Formula & Theory & Remark & Result \\
\hline
Na/BeTe(110) stack & r²SCAN with HSE06 band edges & this method failed a lab check: a barrier's change between two contacts on one III–V crystal; this method failed a lab check: a barrier's change between two nitrides or other such compounds on Si or Ge & Schottky barrier Φ$_n$ 0.419 eV; Schottky barrier Φ$_p$ 1.99 eV \\
cubic ZrB$_{12}$(111) on cubic MgPd(111) & r²SCAN+rVV10 & - & ideal work of separation (W$_{sep}$) 3.16 J m⁻²; shortest interfacial contact distance 2.23 Å; ΔΦ (ZrB$_{12}$ relative to MgPd) 1.20 eV \\